First-principles data

Formula  Symmetry  System  Method  Result
Cs<sub>2</sub>KRbPt<sub>2</sub>C<sub>4</sub>  Cm, monoclinic  -2% biaxial strain in the (010) plane  PET-OMat-S (machine-learned potential)  atomic volume 27 Å3/atom
BaZnTe2O7  Ama2  -  DFT (PBEsol)  lowest Γ-point phonon frequency excluding acoustic modes (imaginary reported as negative) 56.74 cm-1; ε<sub>∞</sub> (isotropic average) 4.438; direction-averaged n(0) 2.107